First-principles data

compound & symmetry & case & method & largest spin moment on one atom [μB] \\
\hline
Al1 As1 In1 P1 & R3m & neutral V$_\text{As}$ center (next to 3 Al and 1 In), 32-atom simulation cell & DFT-r2SCAN & 0.066 \\